Simulation summary

## Pt/Ru(0001) under +2% strain
PBE results
d-band centre: -2.58 eV
lowest exchange energy with the second layer: 0.78 eV
height of OH above the scaling line: 0.00 eV
overpotential of oxygen reduction: 0.745 V